First-principles data

Compound, System, Method, Remark, Result
gas-phase reaction Al(N(CH3)2)2(dmap) → Al(CH3N(CH2)CH2CH(CH3)O)(N(CH3)2) + HN(CH3)2, dmap: 1-dimethylamino-2-propoxide, PBE0-D3(BJ), -, "TS imaginary mode frequency (absolute value) 465 1/cm; d_TS(C-H), breaking bond 1.69 Å; d_TS(Al-N), breaking bond 1.959 Å; N-H separation at the saddle point for the nascent bond 1.151 Å"
gas-phase reaction Ge(NEt2)2 → Ge(NHEt)(NEt2) + C2H4, -, PBE0-D3(BJ), -, "transition-state imaginary wavenumber (magnitude) 1014 1/cm; d_TS(C-H), breaking bond 1.706 Å; d_TS(N-C), breaking bond 1.527 Å; interatomic distance between nitrogen and hydrogen in the transition state, for the bond that forms 1.151 Å"
gas-phase reaction AlCpI2 → AlCp + I2, -, PBE0-D3(BJ), "a bond opens before this saddle, over an unknown barrier", TS imaginary mode frequency (absolute value) 89 1/cm; shortest Al-I distance in the transition state (breaking bond) 2.426 Å; longest Al-I distance in the transition state (breaking bond) 4.506 Å; forming I–I bond length in the transition state 3.504 Å
gas-phase reaction VCp2 + H2O → VCp(OH) + CpH, -, PBE0-D3(BJ), -, "transition-state imaginary wavenumber (magnitude) 946 1/cm; d_TS(O-H), breaking bond 1.375 Å; d_TS(V-C), breaking bond 3.130 Å; interatomic distance between carbon and hydrogen in the transition state, for the bond that forms 1.275 Å; interatomic distance between vanadium and oxygen in the transition state, for the bond that forms 1.982 Å"
the gas-phase reaction CoCp2 + H2 → CoCpH + CpH, -, PBE0-D3(BJ), a ground state's spin is unsure, "transition-state imaginary wavenumber (magnitude) 1100 1/cm; d(H-H) of the breaking bond in the transition state 1.238 Å; d_TS(Co-C), breaking bond 2.543 Å; interatomic distance between carbon and hydrogen in the transition state, for the bond that forms 1.387 Å; interatomic distance between cobalt and hydrogen in the transition state, for the bond that forms 1.500 Å"
gas-phase reaction GeMe3(NHMe) → GeHMe3 + HN=CH2, -, PBE0-D3(BJ), -, "transition-state imaginary wavenumber (magnitude) 754 1/cm; d_TS(C-H), breaking bond 1.348 Å; d_TS(Ge-N), breaking bond 2.342 Å; interatomic distance between germanium and hydrogen in the transition state, for the bond that forms 1.764 Å"
gas-phase reaction P(OMe)3 + NH3 → P(NH2)(OMe)2 + MeOH, -, PBE0-D3(BJ), -, "transition-state imaginary wavenumber (magnitude) 360 1/cm; d_TS(N-H), breaking bond 1.472 Å; d_TS(P-O), breaking bond 2.053 Å; interatomic distance between oxygen and hydrogen in the transition state, for the bond that forms 1.058 Å; interatomic distance between phosphorus and nitrogen in the transition state, for the bond that forms 1.936 Å"
gas-phase reaction Si(OEt)4 → SiH(OEt)3 + MeCHO, -, PBE0-D3(BJ), -, "transition-state imaginary wavenumber (magnitude) 488 1/cm; d_TS(C-H), breaking bond 1.575 Å; d_TS(Si-O), breaking bond 2.106 Å; interatomic distance between silicon and hydrogen in the transition state, for the bond that forms 1.582 Å"
gas-phase reaction SiH3(NSi2H6) + H2O → SiH2(NSi2H6)(OH) + H2, NSi2H6: disilylamido, PBE0-D3(BJ), -, "transition-state imaginary wavenumber (magnitude) 1133 1/cm; d_TS(O-H), breaking bond 1.110 Å; d_TS(Si-H), breaking bond 1.773 Å; forming H-H bond length in the transition state 1.170 Å; interatomic distance between silicon and oxygen in the transition state, for the bond that forms 1.860 Å"
gas-phase reaction Co(acac)2 + HF → CoF(acac) + Hacac, acac: acetylacetonato, PBE0-D3(BJ), -, "transition-state imaginary wavenumber (magnitude) 119 1/cm; d_TS(F-H), breaking bond 1.051 Å; d_TS(Co-O), breaking bond 2.553 Å; interatomic distance between oxygen and hydrogen in the transition state, for the bond that forms 1.290 Å; interatomic distance between cobalt and fluorine in the transition state, for the bond that forms 2.038 Å"
the gas-phase reaction WOF4 + SiH4 → W(O)HF3 + SiH3F, -, PBE0-D3(BJ), -, "transition-state imaginary wavenumber (magnitude) 295 1/cm; d_TS(Si-H), breaking bond 1.692 Å; d_TS(W-F), breaking bond 2.071 Å; interatomic distance between tungsten and hydrogen in the transition state, for the bond that forms 1.919 Å; interatomic distance between fluorine and silicon in the transition state, for the bond that forms 1.862 Å"
gas-phase reaction Sb(SiMe3)3 + HF → Sb(SiMe3)2F + SiHMe3, -, PBE0-D3(BJ), -, "transition-state imaginary wavenumber (magnitude) 869 1/cm; d_TS(F-H), breaking bond 1.465 Å; d_TS(Sb-Si), breaking bond 3.033 Å; interatomic distance between silicon and hydrogen in the transition state, for the bond that forms 1.660 Å; interatomic distance between antimony and fluorine in the transition state, for the bond that forms 2.462 Å"
gas-phase reaction MoO2(acac)2 → MoO2(CH3C(O)CHC(CH2)O) + Hacac, "Hacac: acetylacetone (enol), acac: acetylacetonate", PBE0-D3(BJ), -, "TS imaginary mode frequency (absolute value) 1040 1/cm; d_TS(C-H), breaking bond 1.542 Å; d_TS(Mo-O), breaking bond 2.484 Å; O-H separation at the saddle point for the nascent bond 1.166 Å"
gas-phase reaction BH2(NEt2) → BH2(NHEt) + C2H4, -, PBE0-D3(BJ), -, "transition-state imaginary wavenumber (magnitude) 2203 1/cm; d_TS(C-H), breaking bond 1.420 Å; d_TS(N-C), breaking bond 2.001 Å; interatomic distance between nitrogen and hydrogen in the transition state, for the bond that forms 1.352 Å"
gas-phase reaction ZnH(SH) → Zn + H2S, -, PBE0-D3(BJ), -, "transition-state imaginary wavenumber (magnitude) 893 1/cm; d_TS(Zn-H), breaking bond 1.624 Å; d_TS(Zn-S), breaking bond 2.422 Å; interatomic distance between sulfur and hydrogen in the transition state, for the bond that forms 2.077 Å"
gas-phase reaction Ti(OtBu)4 + NH3 → Ti(NH2)(OtBu)3 + tBuOH, -, PBE0-D3(BJ), -, "transition-state imaginary wavenumber (magnitude) 922 1/cm; d_TS(N-H), breaking bond 1.315 Å; d_TS(Ti-O), breaking bond 2.174 Å; interatomic distance between oxygen and hydrogen in the transition state, for the bond that forms 1.162 Å; interatomic distance between titanium and nitrogen in the transition state, for the bond that forms 2.118 Å"
gas-phase reaction Te(iPr)2 + H2O → Te(iPr)(OH) + C3H8, -, PBE0-D3(BJ), -, "transition-state imaginary wavenumber (magnitude) 1517 1/cm; d_TS(O-H), breaking bond 1.168 Å; d_TS(Te-C), breaking bond 2.667 Å; interatomic distance between carbon and hydrogen in the transition state, for the bond that forms 1.477 Å; interatomic distance between tellurium and oxygen in the transition state, for the bond that forms 2.220 Å"
the gas-phase reaction Co(MeCp)2 + HF → Co(MeCp)F + MeCpH, -, PBE0-D3(BJ), a ground state's spin is unsure, "transition-state imaginary wavenumber (magnitude) 833 1/cm; d_TS(F-H), breaking bond 1.171 Å; d_TS(Co-C), breaking bond 3.136 Å; interatomic distance between carbon and hydrogen in the transition state, for the bond that forms 1.380 Å; interatomic distance between cobalt and fluorine in the transition state, for the bond that forms 1.914 Å"
the gas-phase reaction TaI5 + H2 → TaHI4 + HI, -, PBE0-D3(BJ), -, "transition-state imaginary wavenumber (magnitude) 58 1/cm; d(H-H) of the breaking bond in the transition state 1.255 Å; d_TS(Ta-I), breaking bond 3.600 Å; interatomic distance between iodine and hydrogen in the transition state, for the bond that forms 1.717 Å; interatomic distance between tantalum and hydrogen in the transition state, for the bond that forms 1.768 Å"
gas-phase reaction WEt5 → WHEt4 + C2H4, -, PBE0-D3(BJ), -, "transition-state imaginary wavenumber (magnitude) 160 1/cm; d_TS(C-H), breaking bond 1.996 Å; d_TS(W-C), breaking bond 2.493 Å; interatomic distance between tungsten and hydrogen in the transition state, for the bond that forms 1.684 Å"
gas-phase reaction PI3 + NH3 → PI2(NH2) + HI, -, PBE0-D3(BJ), -, "transition-state imaginary wavenumber (magnitude) 396 1/cm; d_TS(N-H), breaking bond 1.263 Å; d_TS(P-I), breaking bond 3.884 Å; interatomic distance between iodine and hydrogen in the transition state, for the bond that forms 1.912 Å; interatomic distance between phosphorus and nitrogen in the transition state, for the bond that forms 1.780 Å"
the gas-phase reaction BMe2(OMe) → BHMe2 + HCHO, -, PBE0-D3(BJ), -, "transition-state imaginary wavenumber (magnitude) 267 1/cm; d_TS(C-H), breaking bond 1.973 Å; d_TS(B-O), breaking bond 2.079 Å; interatomic distance between boron and hydrogen in the transition state, for the bond that forms 1.234 Å"
the gas-phase reaction AsH2(vinyl) → AsH + C2H4, -, PBE0-D3(BJ), -, "transition-state imaginary wavenumber (magnitude) 986 1/cm; d_TS(As-H), breaking bond 1.886 Å; d_TS(As-C), breaking bond 2.023 Å; interatomic distance between carbon and hydrogen in the transition state, for the bond that forms 1.177 Å"
the gas-phase reaction WHF5 → WF4 + HF, -, PBE0-D3(BJ), -, "transition-state imaginary wavenumber (magnitude) 914 1/cm; d_TS(W-H), breaking bond 1.817 Å; d_TS(W-F), breaking bond 2.158 Å; interatomic distance between fluorine and hydrogen in the transition state, for the bond that forms 1.146 Å"